Relaxed structures from a DFT study of these cases, among others:
- the reaction N(surface) + 3 HF(g) → 3 F(surface) + NH3(g) on a rearranged form of bare β-Si3N4(0001), after replacing 0.7 N per nm² by 3 F each
- the reaction N(surface) + 3/2 F2(g) → 3 F(surface) + 1/2 N2(g) on a rearranged form of bare β-Si3N4(0001), after replacing 0.7 N per nm² by 3 F each
- the reaction N(surface) + 3 HF(g) → 3 F(surface) + NH3(g) on a rearranged form of bare β-Si3N4(0001), after replacing 1.3 N per nm² by 3 F each
- the reaction N(surface) + 3/2 F2(g) → 3 F(surface) + 1/2 N2(g) on a rearranged form of bare β-Si3N4(0001), after replacing 1.3 N per nm² by 3 F each
- the removal of one surface atom as SiF4(g) on a rearranged form of bare β-Si3N4(0001), after replacing 1.3 N per nm² by 3 F each
- the reaction N(surface) + 3 HF(g) → 3 F(surface) + NH3(g) on a rearranged form of bare β-Si3N4(0001), after replacing 2.0 N per nm² by 3 F each
- the reaction N(surface) + 3/2 F2(g) → 3 F(surface) + 1/2 N2(g) on a rearranged form of bare β-Si3N4(0001), after replacing 2.0 N per nm² by 3 F each
- the removal of one surface atom as SiF4(g) on a rearranged form of bare β-Si3N4(0001), after replacing 2.0 N per nm² by 3 F each

They can include metastable forms and reference structures, such as a clean host or a free molecule. Learned potentials proposed many of the starting structures, and made any amorphous part.

The surface at one coverage (F3H18N59Si45), relaxed in r2SCAN+rVV10 with the first 60 atoms held:
125
Lattice="13.1581 0 0 -6.5791 11.3953 0 0 0 27" pbc="T T F"
H 10.907 0.976 2
H 6.859 1.361 2
H 1.971 1.461 2
H 4.328 4.775 2
H 0.28 5.159 2
H 8.55 5.26 2
H -2.251 8.573 2
H 6.859 8.958 2
H 1.971 9.058 2
H 4.546 1.866 2.36
H -0.657 2.727 2.36
H 9.269 3.005 2.359
H -2.033 5.664 2.36
H 5.922 6.525 2.36
H 2.689 6.803 2.359
H 4.546 9.463 2.36
H -0.657 10.323 2.36
H -3.89 10.602 2.359
N 8.772 0 3.197
Si 10.487 0.212 3.197
Si 7.731 1.379 3.197
Si 1.52 2.207 3.197
N -0.203 2.392 3.197
N 4.609 2.426 3.197
N 8.752 2.779 3.197
N 2.193 3.798 3.197
Si 3.908 4.011 3.197
Si 1.152 5.177 3.197
Si 8.099 6.006 3.197
N -1.97 6.225 3.197
N 6.376 6.191 3.197
N 2.173 6.577 3.197
N -4.386 7.597 3.197
Si -2.672 7.809 3.197
Si 7.731 8.975 3.197
Si 1.52 9.804 3.197
N -0.203 9.989 3.197
N 4.609 10.023 3.197
N -4.406 10.375 3.197
N 4.386 0 4.649
N 10.985 1.02 4.649
N 1.97 1.372 4.649
N 6.783 1.406 4.649
Si 5.059 1.591 4.649
Si -1.152 2.42 4.649
Si 9.251 3.586 4.649
N -2.193 3.799 4.649
N 4.406 4.818 4.649
N 0.203 5.205 4.649
N 8.549 5.171 4.649
Si -1.52 5.389 4.649
Si 5.427 6.218 4.649
Si 2.672 7.384 4.649
N 4.386 7.597 4.649
N -2.173 8.617 4.649
N 1.97 8.969 4.649
N 6.782 9.003 4.649
Si 5.059 9.188 4.649
Si -1.152 10.017 4.649
Si -3.908 11.183 4.649
N 2.193 3.774 6.007
Si 3.876 3.989 6.029
N -4.367 7.586 6.013
Si 10.467 0.174 6.089
Si 7.758 1.359 6.126
Si 1.507 2.227 6.095
N -0.224 2.413 6.116
N 4.59 2.418 6.082
N 8.784 2.799 6.142
Si 1.201 5.145 6.074
Si 8.084 6.042 6.098
N -1.867 6.219 6.147
N 6.368 6.247 6.104
N 2.2 6.563 6.111
Si -2.672 7.786 6.051
Si 7.762 8.946 6.086
Si 1.444 9.786 6.125
N -0.243 10.083 6.098
N -4.455 10.416 6.092
N 2.195 11.343 6.132
N 4.693 10.009 6.165
N 4.276 4.923 7.331
N -2.388 8.85 7.294
N 10.837 1.156 7.463
N 6.785 1.305 7.524
N 2.046 1.483 7.535
Si 5.075 1.638 7.536
Si 5.371 6.2 7.532
N 1.602 8.807 7.52
Si -1.211 10.065 7.542
Si -3.888 11.269 7.488
Si -1.183 2.496 7.557
Si 9.224 3.706 7.591
N 0.399 4.912 7.639
N 8.566 5.314 7.556
Si 2.664 7.459 7.585
N 6.947 8.809 7.644
N 4.377 0.076 7.704
Si -1.29 5.495 7.669
N 4.389 7.648 7.73
Si 5.201 9.2 7.702
N -2.159 3.918 7.828
Si 0.373 7.988 8.616
Si 11.657 0.342 8.69
N -1.129 6.838 8.75
N -0.387 1.615 8.927
N 5.25 2.699 8.913
Si 4.497 4.255 8.91
Si 1.669 5.204 8.864
Si -2.23 8.206 8.89
Si -5.004 9.17 8.877
N -4.844 10.852 8.913
Si 1.262 1.131 9.029
Si 6.937 2.178 9.005
N 8.159 3.344 8.953
Si 7.646 5.032 9.024
N 5.982 5.432 8.987
N 1.708 6.891 8.981
N -0.692 9.286 9.035
N 5.005 10.184 9.049
N 2.891 4.34 9.464
N -3.805 8.256 9.47
F 7.137 1.229 10.248
F 8.32 5.659 10.303
F 1.865 1.713 10.354

The surface at one coverage (F6H18N58Si45), relaxed in r2SCAN+rVV10 with the first 60 atoms held:
127
Lattice="13.1581 0 0 -6.5791 11.3953 0 0 0 27" pbc="T T F"
H 10.907 0.976 2
H 6.859 1.361 2
H 1.971 1.461 2
H 4.328 4.775 2
H 0.28 5.159 2
H 8.55 5.26 2
H -2.251 8.573 2
H 6.859 8.958 2
H 1.971 9.058 2
H 4.546 1.866 2.36
H -0.657 2.727 2.36
H 9.269 3.005 2.359
H -2.033 5.664 2.36
H 5.922 6.525 2.36
H 2.689 6.803 2.359
H 4.546 9.463 2.36
H -0.657 10.323 2.36
H -3.89 10.602 2.359
N 8.772 0 3.197
Si 10.487 0.212 3.197
Si 7.731 1.379 3.197
Si 1.52 2.207 3.197
N -0.203 2.392 3.197
N 4.609 2.426 3.197
N 8.752 2.779 3.197
N 2.193 3.798 3.197
Si 3.908 4.011 3.197
Si 1.152 5.177 3.197
Si 8.099 6.006 3.197
N -1.97 6.225 3.197
N 6.376 6.191 3.197
N 2.173 6.577 3.197
N -4.386 7.597 3.197
Si -2.672 7.809 3.197
Si 7.731 8.975 3.197
Si 1.52 9.804 3.197
N -0.203 9.989 3.197
N 4.609 10.023 3.197
N -4.406 10.375 3.197
N 4.386 0 4.649
N 10.985 1.02 4.649
N 1.97 1.372 4.649
N 6.783 1.406 4.649
Si 5.059 1.591 4.649
Si -1.152 2.42 4.649
Si 9.251 3.586 4.649
N -2.193 3.799 4.649
N 4.406 4.818 4.649
N 0.203 5.205 4.649
N 8.549 5.171 4.649
Si -1.52 5.389 4.649
Si 5.427 6.218 4.649
Si 2.672 7.384 4.649
N 4.386 7.597 4.649
N -2.173 8.617 4.649
N 1.97 8.969 4.649
N 6.782 9.003 4.649
Si 5.059 9.188 4.649
Si -1.152 10.017 4.649
Si -3.908 11.183 4.649
N 8.768 0.031 6.028
N -4.372 7.58 6.017
Si 7.777 8.948 6.026
Si 10.464 0.195 6.099
Si 7.779 1.408 6.079
Si 1.507 2.196 6.124
N -0.231 2.377 6.137
N 4.608 2.409 6.118
N 2.187 3.769 6.062
Si 3.873 3.988 6.096
Si 1.174 5.143 6.095
Si 8.106 6.024 6.1
N -1.961 6.204 6.118
N 6.362 6.161 6.103
N 2.173 6.575 6.103
Si -2.686 7.788 6.096
Si 1.526 9.856 6.083
N -0.213 9.993 6.107
N 4.567 10.006 6.091
N -4.358 10.347 6.081
N 8.728 2.878 6.169
N 6.751 8.843 7.31
N 10.872 0.97 7.549
N 6.788 1.24 7.473
N 2.083 1.391 7.525
Si 5.067 1.553 7.546
N 4.255 4.852 7.52
N 0.249 5.041 7.515
Si 5.326 6.215 7.494
Si 2.635 7.447 7.525
N -2.328 8.659 7.519
N 2.082 9.1 7.5
Si 5.106 9.182 7.52
Si -1.173 9.966 7.542
Si -3.907 11.138 7.546
Si -1.206 2.334 7.596
Si -1.464 5.356 7.551
Si 9.201 3.705 7.723
N 8.627 5.408 7.663
N 4.347 7.611 7.682
N 10.962 3.794 7.765
N -2.184 11.372 7.753
Si 7.068 2.357 8.706
N 5.401 2.676 8.918
N 6.151 5.585 8.925
Si 7.694 6.298 8.89
N -1.224 6.423 8.934
N 1.626 7.133 8.925
N -0.389 9.251 8.93
Si 7.218 9.312 8.903
N -4.932 10.733 8.905
Si 11.551 0.298 9.017
Si 1.241 1.066 9.007
N -0.375 1.558 8.961
Si 4.947 4.33 9.012
Si 0.459 5.905 8.992
Si -1.682 8.052 9.007
Si 1.249 8.848 8.986
N 5.474 10.058 8.986
N 8.444 3.068 9.079
N 7.839 7.815 9.428
F 10.577 0.545 10.231
F 2.001 1.697 10.237
F 0.715 4.942 10.209
F 1.965 9.554 10.197
F 4.013 4.541 10.256
F -2.539 8.348 10.289

The surface at one coverage (F6H18N58Si45), relaxed in r2SCAN+rVV10 with the first 60 atoms held:
127
Lattice="13.1581 0 0 -6.5791 11.3953 0 0 0 27" pbc="T T F"
H 10.907 0.976 2
H 6.859 1.361 2
H 1.971 1.461 2
H 4.328 4.775 2
H 0.28 5.159 2
H 8.55 5.26 2
H -2.251 8.573 2
H 6.859 8.958 2
H 1.971 9.058 2
H 4.546 1.866 2.36
H -0.657 2.727 2.36
H 9.269 3.005 2.359
H -2.033 5.664 2.36
H 5.922 6.525 2.36
H 2.689 6.803 2.359
H 4.546 9.463 2.36
H -0.657 10.323 2.36
H -3.89 10.602 2.359
N 8.772 0 3.197
Si 10.487 0.212 3.197
Si 7.731 1.379 3.197
Si 1.52 2.207 3.197
N -0.203 2.392 3.197
N 4.609 2.426 3.197
N 8.752 2.779 3.197
N 2.193 3.798 3.197
Si 3.908 4.011 3.197
Si 1.152 5.177 3.197
Si 8.099 6.006 3.197
N -1.97 6.225 3.197
N 6.376 6.191 3.197
N 2.173 6.577 3.197
N -4.386 7.597 3.197
Si -2.672 7.809 3.197
Si 7.731 8.975 3.197
Si 1.52 9.804 3.197
N -0.203 9.989 3.197
N 4.609 10.023 3.197
N -4.406 10.375 3.197
N 4.386 0 4.649
N 10.985 1.02 4.649
N 1.97 1.372 4.649
N 6.783 1.406 4.649
Si 5.059 1.591 4.649
Si -1.152 2.42 4.649
Si 9.251 3.586 4.649
N -2.193 3.799 4.649
N 4.406 4.818 4.649
N 0.203 5.205 4.649
N 8.549 5.171 4.649
Si -1.52 5.389 4.649
Si 5.427 6.218 4.649
Si 2.672 7.384 4.649
N 4.386 7.597 4.649
N -2.173 8.617 4.649
N 1.97 8.969 4.649
N 6.782 9.003 4.649
Si 5.059 9.188 4.649
Si -1.152 10.017 4.649
Si -3.908 11.183 4.649
N 8.766 0.012 5.939
N 2.187 3.735 5.947
Si 10.439 0.219 6.008
Si 1.177 5.096 6.043
N 2.18 6.517 6.048
Si 7.775 1.356 6.065
Si 1.501 2.201 6.109
N -0.219 2.396 6.108
N 8.765 2.774 6.086
Si 3.851 4.017 6.116
Si 8.089 6.008 6.066
N -1.948 6.225 6.122
N 6.383 6.297 6.085
N -4.342 7.557 6.072
Si -2.664 7.825 6.121
Si 7.753 8.91 6.133
Si 1.56 9.844 6.094
N -0.183 9.994 6.11
N 4.52 10.015 6.063
N -4.401 10.37 6.145
N 4.715 2.463 6.164
N 10.758 1.182 7.328
Si -1.212 2.382 7.527
Si 9.31 3.635 7.522
N 0.277 4.963 7.482
N 8.362 5.061 7.453
Si -1.405 5.385 7.523
N -2.264 8.722 7.532
N 7.001 1.137 7.643
N 1.977 1.47 7.574
N 3.764 5.005 7.586
Si 3 6.584 7.566
Si 5.974 7.004 7.636
N 6.868 8.533 7.606
N 2.333 9.33 7.577
Si 4.105 9.302 7.595
Si -1.108 10.059 7.577
Si -3.947 11.242 7.607
Si 5.329 1.745 7.665
N -2.164 3.85 7.706
N 4.365 7.611 7.749
N 4.448 0.117 7.843
Si 7.141 4.306 8.485
N 5.642 3.223 8.606
N 6.147 5.698 8.837
N 1.765 6.974 8.77
N -0.198 9.188 8.842
N 5.025 10.244 8.768
N -5.197 10.831 8.84
Si 11.001 0.471 8.898
Si 8.265 1.45 8.86
N 8.375 3.138 8.924
Si 4.749 4.651 8.913
Si 0.524 5.835 8.947
N -1.128 6.428 8.901
Si 1.453 8.698 8.905
Si 6.691 9.668 8.892
Si 1 1.137 8.997
N -0.65 1.574 8.975
Si -1.543 8.069 8.968
N 9.437 0.571 9.53
F 0.753 4.887 10.18
F -2.427 8.371 10.236
F 6.757 8.851 10.246
F 1.728 1.761 10.253
F 3.941 4.72 10.259
F 2.102 9.135 10.273

The surface at one coverage (F9H18N57Si45), relaxed in r2SCAN+rVV10 with the first 60 atoms held:
129
Lattice="13.1581 0 0 -6.5791 11.3953 0 0 0 27" pbc="T T F"
H 10.907 0.976 2
H 6.859 1.361 2
H 1.971 1.461 2
H 4.328 4.775 2
H 0.28 5.159 2
H 8.55 5.26 2
H -2.251 8.573 2
H 6.859 8.958 2
H 1.971 9.058 2
H 4.546 1.866 2.36
H -0.657 2.727 2.36
H 9.269 3.005 2.359
H -2.033 5.664 2.36
H 5.922 6.525 2.36
H 2.689 6.803 2.359
H 4.546 9.463 2.36
H -0.657 10.323 2.36
H -3.89 10.602 2.359
N 8.772 0 3.197
Si 10.487 0.212 3.197
Si 7.731 1.379 3.197
Si 1.52 2.207 3.197
N -0.203 2.392 3.197
N 4.609 2.426 3.197
N 8.752 2.779 3.197
N 2.193 3.798 3.197
Si 3.908 4.011 3.197
Si 1.152 5.177 3.197
Si 8.099 6.006 3.197
N -1.97 6.225 3.197
N 6.376 6.191 3.197
N 2.173 6.577 3.197
N -4.386 7.597 3.197
Si -2.672 7.809 3.197
Si 7.731 8.975 3.197
Si 1.52 9.804 3.197
N -0.203 9.989 3.197
N 4.609 10.023 3.197
N -4.406 10.375 3.197
N 4.386 0 4.649
N 10.985 1.02 4.649
N 1.97 1.372 4.649
N 6.783 1.406 4.649
Si 5.059 1.591 4.649
Si -1.152 2.42 4.649
Si 9.251 3.586 4.649
N -2.193 3.799 4.649
N 4.406 4.818 4.649
N 0.203 5.205 4.649
N 8.549 5.171 4.649
Si -1.52 5.389 4.649
Si 5.427 6.218 4.649
Si 2.672 7.384 4.649
N 4.386 7.597 4.649
N -2.173 8.617 4.649
N 1.97 8.969 4.649
N 6.782 9.003 4.649
Si 5.059 9.188 4.649
Si -1.152 10.017 4.649
Si -3.908 11.183 4.649
N 8.772 0 6.032
N 2.193 3.798 6.032
N -4.386 7.597 6.032
Si 10.461 0.2 6.093
Si 7.754 1.362 6.093
Si 1.522 2.236 6.093
N -0.215 2.389 6.11
N 4.618 2.418 6.11
N 8.755 2.79 6.11
Si 3.882 3.999 6.093
Si 1.175 5.161 6.093
Si 8.101 6.034 6.093
N -1.961 6.217 6.11
N 6.364 6.188 6.11
N 2.176 6.589 6.11
Si -2.697 7.797 6.093
Si 7.754 8.959 6.093
Si 1.522 9.833 6.093
N -0.215 9.986 6.11
N 4.618 10.015 6.11
N -4.403 10.387 6.11
N 10.821 1.073 7.508
N 6.819 1.238 7.508
N 2.098 1.488 7.508
Si 5.106 1.577 7.545
Si -1.187 2.387 7.545
Si 9.239 3.633 7.545
N 4.242 4.871 7.508
N 0.24 5.036 7.508
N 8.677 5.286 7.508
Si -1.474 5.376 7.545
Si 5.392 6.185 7.545
Si 2.66 7.431 7.545
N -2.338 8.67 7.508
N 6.819 8.835 7.508
N 2.098 9.085 7.508
Si 5.106 9.174 7.545
Si -1.187 9.984 7.545
Si -3.919 11.23 7.545
N 4.386 0 7.734
N -2.193 3.798 7.734
N 4.386 7.597 7.734
N -0.401 1.646 8.93
N 5.354 2.628 8.93
N 8.205 3.323 8.93
N 6.178 5.444 8.93
N -1.225 6.427 8.93
N 1.626 7.121 8.93
N -0.401 9.243 8.93
N 5.354 10.225 8.93
N -4.953 10.92 8.93
Si 11.461 0.455 8.99
Si 1.243 1.243 8.99
Si 7.034 2.101 8.99
Si 4.882 4.253 8.99
Si 7.822 5.041 8.99
Si 0.455 5.899 8.99
Si -1.698 8.052 8.99
Si 1.243 8.839 8.99
Si 7.034 9.698 8.99
F 10.495 0.735 10.199
F 7.273 1.125 10.199
F 1.968 1.938 10.199
F 3.916 4.534 10.199
F 0.694 4.923 10.199
F 8.547 5.737 10.199
F -2.663 8.332 10.199
F 7.273 8.722 10.199
F 1.968 9.535 10.199

The surface at one coverage (F12H18N56Si45), relaxed in r2SCAN+rVV10 with the first 60 atoms held:
131
Lattice="13.1581 0 0 -6.5791 11.3953 0 0 0 27" pbc="T T F"
H 10.907 0.976 2
H 6.859 1.361 2
H 1.971 1.461 2
H 4.328 4.775 2
H 0.28 5.159 2
H 8.55 5.26 2
H -2.251 8.573 2
H 6.859 8.958 2
H 1.971 9.058 2
H 4.546 1.866 2.36
H -0.657 2.727 2.36
H 9.269 3.005 2.359
H -2.033 5.664 2.36
H 5.922 6.525 2.36
H 2.689 6.803 2.359
H 4.546 9.463 2.36
H -0.657 10.323 2.36
H -3.89 10.602 2.359
N 8.772 0 3.197
Si 10.487 0.212 3.197
Si 7.731 1.379 3.197
Si 1.52 2.207 3.197
N -0.203 2.392 3.197
N 4.609 2.426 3.197
N 8.752 2.779 3.197
N 2.193 3.798 3.197
Si 3.908 4.011 3.197
Si 1.152 5.177 3.197
Si 8.099 6.006 3.197
N -1.97 6.225 3.197
N 6.376 6.191 3.197
N 2.173 6.577 3.197
N -4.386 7.597 3.197
Si -2.672 7.809 3.197
Si 7.731 8.975 3.197
Si 1.52 9.804 3.197
N -0.203 9.989 3.197
N 4.609 10.023 3.197
N -4.406 10.375 3.197
N 4.386 0 4.649
N 10.985 1.02 4.649
N 1.97 1.372 4.649
N 6.783 1.406 4.649
Si 5.059 1.591 4.649
Si -1.152 2.42 4.649
Si 9.251 3.586 4.649
N -2.193 3.799 4.649
N 4.406 4.818 4.649
N 0.203 5.205 4.649
N 8.549 5.171 4.649
Si -1.52 5.389 4.649
Si 5.427 6.218 4.649
Si 2.672 7.384 4.649
N 4.386 7.597 4.649
N -2.173 8.617 4.649
N 1.97 8.969 4.649
N 6.782 9.003 4.649
Si 5.059 9.188 4.649
Si -1.152 10.017 4.649
Si -3.908 11.183 4.649
N 2.198 11.386 6.032
Si 10.462 0.187 6.089
Si 7.75 1.345 6.085
Si 1.526 2.248 6.099
N -0.212 2.387 6.111
N 4.594 2.432 6.101
N 8.756 2.76 6.09
N 2.154 3.838 6.092
Si 3.864 4.023 6.112
Si 1.129 5.21 6.115
Si 8.121 6.038 6.091
N -1.987 6.197 6.085
N 6.383 6.209 6.095
N 2.18 6.596 6.116
N -4.352 7.606 6.083
Si -2.655 7.804 6.147
Si 7.765 8.954 6.093
Si 1.54 9.825 6.094
N -0.187 10.009 6.074
N 4.618 10.006 6.11
N -4.389 10.38 6.11
N 10.824 1.024 7.517
N 6.807 1.235 7.495
N 2.096 1.495 7.515
Si 5.096 1.599 7.535
Si -1.192 2.329 7.533
Si 9.224 3.584 7.526
N 4.279 4.88 7.524
N 8.673 5.231 7.471
Si -1.58 5.304 7.496
Si 5.427 6.194 7.537
Si 2.686 7.439 7.548
N 6.827 8.836 7.505
N 2.089 9.071 7.52
Si 5.12 9.173 7.545
Si -1.115 10.052 7.505
Si -3.919 11.239 7.538
N 0.131 5.235 7.553
N -2.166 8.631 7.581
N 4.384 0.013 7.701
N 10.954 3.718 7.681
N 4.408 7.598 7.725
F -2.164 6.129 8.721
N -0.403 1.633 8.931
N 5.36 2.635 8.922
N 8.215 3.296 8.927
N 6.233 5.464 8.905
N 1.673 7.093 8.944
N 5.364 10.205 8.944
N -4.956 10.917 8.912
Si 11.465 0.43 9.006
Si 1.244 1.233 8.997
Si 7.031 2.084 8.987
Si 4.94 4.276 9.012
Si 7.861 5.027 8.974
Si 0.96 5.555 9.038
Si 1.254 8.828 9.018
N -0.31 9.513 8.952
Si 7.047 9.686 8.991
F 2.035 4.402 9.116
Si -1.708 8.527 9.277
F -2.899 9.17 10.076
F 10.5 0.715 10.212
F 7.271 1.107 10.193
F 1.95 1.874 10.245
F 8.593 5.714 10.183
F 7.298 8.708 10.195
F 0.013 5.283 10.252
F -1.131 7.493 10.313
F 2.023 9.429 10.252
F 4.187 4.578 10.357

The surface at one coverage (F18H18N54Si45), relaxed in r2SCAN+rVV10 with the first 60 atoms held:
135
Lattice="13.1581 0 0 -6.5791 11.3953 0 0 0 27" pbc="T T F"
H 10.907 0.976 2
H 6.859 1.361 2
H 1.971 1.461 2
H 4.328 4.775 2
H 0.28 5.159 2
H 8.55 5.26 2
H -2.251 8.573 2
H 6.859 8.958 2
H 1.971 9.058 2
H 4.546 1.866 2.36
H -0.657 2.727 2.36
H 9.269 3.005 2.359
H -2.033 5.664 2.36
H 5.922 6.525 2.36
H 2.689 6.803 2.359
H 4.546 9.463 2.36
H -0.657 10.323 2.36
H -3.89 10.602 2.359
N 8.772 0 3.197
Si 10.487 0.212 3.197
Si 7.731 1.379 3.197
Si 1.52 2.207 3.197
N -0.203 2.392 3.197
N 4.609 2.426 3.197
N 8.752 2.779 3.197
N 2.193 3.798 3.197
Si 3.908 4.011 3.197
Si 1.152 5.177 3.197
Si 8.099 6.006 3.197
N -1.97 6.225 3.197
N 6.376 6.191 3.197
N 2.173 6.577 3.197
N -4.386 7.597 3.197
Si -2.672 7.809 3.197
Si 7.731 8.975 3.197
Si 1.52 9.804 3.197
N -0.203 9.989 3.197
N 4.609 10.023 3.197
N -4.406 10.375 3.197
N 4.386 0 4.649
N 10.985 1.02 4.649
N 1.97 1.372 4.649
N 6.783 1.406 4.649
Si 5.059 1.591 4.649
Si -1.152 2.42 4.649
Si 9.251 3.586 4.649
N -2.193 3.799 4.649
N 4.406 4.818 4.649
N 0.203 5.205 4.649
N 8.549 5.171 4.649
Si -1.52 5.389 4.649
Si 5.427 6.218 4.649
Si 2.672 7.384 4.649
N 4.386 7.597 4.649
N -2.173 8.617 4.649
N 1.97 8.969 4.649
N 6.782 9.003 4.649
Si 5.059 9.188 4.649
Si -1.152 10.017 4.649
Si -3.908 11.183 4.649
N 4.511 2.404 6.045
Si 1.522 2.171 6.107
N -0.182 2.438 6.059
N 8.776 2.804 6.113
N 2.183 3.775 6.147
Si 3.885 4.007 6.089
Si 1.148 5.149 6.099
N -1.959 6.246 6.076
N 6.359 6.169 6.099
N 2.155 6.559 6.071
Si -2.682 7.823 6.112
Si 7.706 8.969 6.107
Si 1.55 9.827 6.122
N -0.174 10.015 6.076
N 4.596 10.014 6.077
N -4.423 10.355 6.065
N 8.797 0.035 6.236
Si 10.534 0.237 6.151
Si 7.72 1.417 6.181
Si 8.092 5.98 6.174
N 8.758 7.586 6.17
N 1.977 1.268 7.547
Si 4.929 1.55 7.465
Si 9.317 3.619 7.544
N 0.223 5.183 7.543
Si -1.467 5.431 7.495
Si 5.336 6.195 7.484
Si 2.633 7.359 7.499
N -2.158 8.658 7.524
N 6.703 8.97 7.545
Si 4.988 9.14 7.529
Si -1.136 10.026 7.492
N 11.195 1.053 7.568
N 6.677 1.539 7.563
Si -1.063 2.532 7.551
N -2.154 3.867 7.592
N 4.376 4.794 7.551
N 4.324 7.557 7.576
N 2.002 8.951 7.556
Si -3.917 11.071 7.564
N -2.213 11.349 7.564
N 8.548 5.162 7.675
F 8.991 2.597 8.723
F -1.808 6.349 8.738
F 6.281 6.336 8.744
F 2.202 6.535 8.788
N -4.232 9.98 8.841
F -0.23 10.034 8.783
N 4.234 10.022 8.809
N 4.759 2.427 8.937
N 0.016 2.755 8.863
Si 11.396 0.198 9.038
Si 1.59 2.072 9.014
Si 3.959 3.942 9.028
Si 0.734 4.356 8.985
Si -3.098 8.649 8.979
Si 7.634 8.853 8.997
Si 2.543 9.78 8.974
Si 6.479 2.253 9.133
N 2.291 3.657 9.163
N 8.776 7.547 9.174
F 1.964 11.223 9.177
F 12.957 0.038 9.312
Si 8.586 5.866 9.331
F 6.957 3.728 9.377
F 9.771 5.008 9.944
F 1.964 1.18 10.246
F 4.491 4.82 10.217
F 0.237 5.177 10.223
F -2.129 8.747 10.206
F 2.198 8.914 10.228
F 6.65 8.914 10.217
F 10.812 0.931 10.287
F 6.9 1.414 10.376
F 7.592 5.715 10.546

The surface at one coverage (F24H18N52Si45), relaxed in r2SCAN+rVV10 with the first 60 atoms held:
139
Lattice="13.1581 0 0 -6.5791 11.3953 0 0 0 27" pbc="T T F"
H 10.907 0.976 2
H 6.859 1.361 2
H 1.971 1.461 2
H 4.328 4.775 2
H 0.28 5.159 2
H 8.55 5.26 2
H -2.251 8.573 2
H 6.859 8.958 2
H 1.971 9.058 2
H 4.546 1.866 2.36
H -0.657 2.727 2.36
H 9.269 3.005 2.359
H -2.033 5.664 2.36
H 5.922 6.525 2.36
H 2.689 6.803 2.359
H 4.546 9.463 2.36
H -0.657 10.323 2.36
H -3.89 10.602 2.359
N 8.772 0 3.197
Si 10.487 0.212 3.197
Si 7.731 1.379 3.197
Si 1.52 2.207 3.197
N -0.203 2.392 3.197
N 4.609 2.426 3.197
N 8.752 2.779 3.197
N 2.193 3.798 3.197
Si 3.908 4.011 3.197
Si 1.152 5.177 3.197
Si 8.099 6.006 3.197
N -1.97 6.225 3.197
N 6.376 6.191 3.197
N 2.173 6.577 3.197
N -4.386 7.597 3.197
Si -2.672 7.809 3.197
Si 7.731 8.975 3.197
Si 1.52 9.804 3.197
N -0.203 9.989 3.197
N 4.609 10.023 3.197
N -4.406 10.375 3.197
N 4.386 0 4.649
N 10.985 1.02 4.649
N 1.97 1.372 4.649
N 6.783 1.406 4.649
Si 5.059 1.591 4.649
Si -1.152 2.42 4.649
Si 9.251 3.586 4.649
N -2.193 3.799 4.649
N 4.406 4.818 4.649
N 0.203 5.205 4.649
N 8.549 5.171 4.649
Si -1.52 5.389 4.649
Si 5.427 6.218 4.649
Si 2.672 7.384 4.649
N 4.386 7.597 4.649
N -2.173 8.617 4.649
N 1.97 8.969 4.649
N 6.782 9.003 4.649
Si 5.059 9.188 4.649
Si -1.152 10.017 4.649
Si -3.908 11.183 4.649
Si 7.734 1.336 6.133
Si 1.499 2.195 6.093
N -0.2 2.453 6.061
N 4.608 2.476 6.085
N 8.733 2.773 6.101
N 2.163 3.79 6.133
Si 3.864 4.019 6.074
Si 1.125 5.169 6.11
N 6.351 6.179 6.082
N -1.983 6.255 6.061
N 2.145 6.571 6.075
Si -2.725 7.805 6.064
Si 1.565 9.801 6.107
N -0.153 10.023 6.064
N 4.667 10.019 6.101
N -4.4 10.353 6.082
Si 10.559 0.228 6.15
Si 8.077 5.972 6.164
N 8.736 7.583 6.214
Si 7.692 8.975 6.191
N 2.262 11.387 6.199
F -2.245 8.653 7.32
N 6.633 1.054 7.417
Si 5.307 6.205 7.438
N 1.949 1.314 7.524
Si -1.096 2.557 7.547
Si 9.258 3.574 7.541
N 4.307 4.844 7.517
N 0.164 5.205 7.539
Si -1.537 5.451 7.505
Si 2.63 7.37 7.504
Si -0.664 10.837 7.495
Si -3.843 11.182 7.488
N 4.371 0.12 7.617
N 11.155 1.087 7.561
Si 5.055 1.719 7.567
N -2.21 3.872 7.597
N 8.502 5.129 7.631
N 4.326 7.575 7.58
N 2.009 8.958 7.56
Si 5.006 9.157 7.577
N 6.737 8.925 7.708
F 8.787 2.661 8.735
F 6.308 6.184 8.659
F -1.933 6.437 8.666
F -0.302 9.953 8.745
F -4.215 10.227 8.673
F 2.187 6.537 8.783
N 4.206 10.071 8.807
N -0.019 2.78 8.86
Si 11.344 0.253 9.044
Si 1.563 2.116 8.991
N 4.757 2.604 9.015
Si 3.878 4.093 9.019
Si 0.664 4.392 8.992
Si 2.529 9.777 8.994
N 2.232 3.719 9.163
F 1.882 11.184 9.248
F 12.899 0.129 9.324
Si 8.403 5.611 9.324
Si 7.187 8.471 9.381
N 8.439 7.303 9.701
F 9.703 4.929 9.918
F 5.783 8.064 10.002
F 2.005 1.21 10.193
F 7.342 4.786 10.157
F 4.363 5.054 10.162
F 0.14 5.214 10.215
F 2.231 8.861 10.226
F 10.72 0.987 10.272
F 7.539 9.623 10.399
F 5.005 0.392 10.54
Si 5.264 1.935 10.519
F -2.819 9.104 10.519
F 6.783 2.15 10.796
Si -3.631 7.845 10.964
F -2.586 6.757 11.363
F 4.424 2.628 11.643
F -4.436 8.165 12.269
